Computed values

We ran ωB97M-V//ωB97X-D3(BJ) on the gas-phase dissociation TiCl3(OSiMe3)⁺ → TiCl2(OSiMe3)⁺ (rearranged) + Cl (remark: not checked against measurements) and found that its reaction energy for dissociation at 0 K is 1.87 eV.